- Cd2BeO3 (cadmium beryllium oxide) in Cmc21: DFT (r2SCAN) high-frequency dielectric constant ε_∞ (r2SCAN) 4.51
- Na3SbS3 in P213: r2SCAN+rVV10 net spin moment 0.00 μB per atom